Relaxed structures from a DFT study of these cases:
- bulk tetragonal (P4mm) BaTiO3; stress-free
- bulk cubic perovskite SrRuO3; stress-free
- bulk fcc Pd; stress-free
- a shorted capacitor of tetragonal (P4mm) BaTiO3 (001) on SrO-ended SrRuO3(001) and under Pd(001); 17 cation planes thick, ending in TiO2, cubic perovskite SrRuO3 and fcc Pd strained to fit the film, abrupt single-domain model

They can include metastable forms, forms that only their symmetry keeps from distorting, and reference structures, such as a clean host or a free molecule. Many lattices were held, and may come from another functional. Learned potentials proposed many of the starting structures, and made any amorphous part.

A periodic stack of film and electrode (8 Ba, 36 O, 10 Pd, 3 Ru, 4 Sr and 9 Ti atoms), relaxed in r2SCAN+rVV10 with its third lattice vector free:
70
Lattice="3.9652 0 0 0 3.9652 0 0 1.9826 58.1475" pbc="T T T"
O 1.983 1.983 0.052
Ti 1.983 1.983 1.903
O 0 1.983 2.027
O 1.983 3.965 2.028
Ba 0 3.965 3.991
O 1.983 1.983 4.099
Ti 1.983 1.983 5.949
O 0 1.983 6.075
O 1.983 3.965 6.075
Ba 0 3.965 8.039
O 1.983 1.983 8.147
Ti 1.983 1.983 9.996
O 0 1.983 10.123
O 1.983 3.965 10.123
Ba 0 3.965 12.086
O 1.983 1.983 12.194
Ti 1.983 1.983 14.043
O 0 1.983 14.169
O 1.983 3.965 14.169
Ba 0 3.965 16.132
O 1.983 1.983 16.24
Ti 1.983 1.983 18.088
O 0 1.983 18.215
O 1.983 3.965 18.215
Ba 0 3.965 20.179
O 1.983 1.983 20.286
Ti 1.983 1.983 22.136
O 0 1.983 22.262
O 1.983 3.965 22.262
Ba 0 3.965 24.228
O 1.983 1.983 24.333
Ti 1.983 1.983 26.182
O 0 1.983 26.31
O 1.983 3.965 26.311
Ba 0 3.965 28.282
O 1.983 1.983 28.375
Ti 1.983 1.983 30.22
O 0 1.983 30.309
O 1.983 3.965 30.312
Pd 0 1.983 32.43
Pd 1.983 3.965 32.432
Pd 1.983 1.983 34.383
Pd 0 3.965 34.376
Pd 0 1.983 36.276
Pd 1.983 3.965 36.262
Pd 1.983 1.983 38.157
Pd 0 3.965 38.158
Pd 0 1.983 39.903
Pd 1.983 3.965 40.267
O 1.983 3.965 42.432
Sr 0 1.983 42.74
O 1.983 1.983 44.436
O 0 3.965 44.437
Ru 1.983 3.965 44.402
Sr 0 1.983 46.414
O 1.983 3.965 46.373
O 1.983 1.983 48.319
O 0 3.965 48.318
Ru 1.983 3.965 48.307
Sr 0 1.983 50.239
O 1.983 3.965 50.257
Ru 1.983 3.965 52.205
O 1.983 1.983 52.268
O 0 3.965 52.268
Sr 0 1.983 54.096
O 1.983 3.965 54.209
Ti 1.983 3.965 56.027
O 1.983 1.983 56.117
O 0 3.965 56.116
Ba 0 1.983 58.083

A periodic stack of film and electrode (8 Ba, 36 O, 10 Pd, 3 Ru, 4 Sr and 9 Ti atoms), relaxed in r2SCAN+rVV10 with its third lattice vector free:
70
Lattice="3.9652 0 0 0 3.9652 0 0 1.9826 58.1636" pbc="T T T"
O 0 1.983 1.93
O 1.983 3.965 1.929
Ti 1.983 1.983 2.06
O 1.983 1.983 3.908
Ba 0 3.965 4.016
O 0 1.983 5.982
O 1.983 3.965 5.981
Ti 1.983 1.983 6.109
O 1.983 1.983 7.958
Ba 0 3.965 8.068
O 0 1.983 10.034
O 1.983 3.965 10.033
Ti 1.983 1.983 10.161
O 1.983 1.983 12.01
Ba 0 3.965 12.12
O 0 1.983 14.087
O 1.983 3.965 14.086
Ti 1.983 1.983 14.215
O 1.983 1.983 16.063
Ba 0 3.965 16.173
O 0 1.983 18.139
O 1.983 3.965 18.138
Ti 1.983 1.983 18.267
O 1.983 1.983 20.115
Ba 0 3.965 20.224
O 0 1.983 22.188
O 1.983 3.965 22.187
Ti 1.983 1.983 22.315
O 1.983 1.983 24.164
Ba 0 3.965 24.274
O 0 1.983 26.234
O 1.983 3.965 26.234
Ti 1.983 1.983 26.359
O 1.983 1.983 28.21
Ba 0 3.965 28.326
O 0 1.983 30.292
O 1.983 3.965 30.292
Ti 1.983 1.983 30.381
O 1.983 1.983 32.197
Sr 0 3.965 32.312
O 0 1.983 34.136
O 1.983 3.965 34.137
Ru 1.983 1.983 34.199
O 1.983 1.983 36.146
Sr 0 3.965 36.165
O 0 1.983 38.082
Ru 1.983 1.983 38.094
O 1.983 3.965 38.082
O 1.983 1.983 40.026
Sr 0 3.965 39.985
O 0 1.983 41.961
Ru 1.983 1.983 41.997
O 1.983 3.965 41.962
Sr 0 3.965 43.656
O 1.983 1.983 43.967
Pd 1.983 1.983 46.131
Pd 0 3.965 46.492
Pd 0 1.983 48.238
Pd 1.983 3.965 48.24
Pd 1.983 1.983 50.136
Pd 0 3.965 50.123
Pd 0 1.983 52.024
Pd 1.983 3.965 52.017
Pd 1.983 1.983 53.966
Pd 0 3.965 53.969
O 1.983 1.983 56.087
O 0 3.965 56.09
Ti 1.983 3.965 56.181
O 1.983 3.965 58.025
Ba 0 1.983 58.12
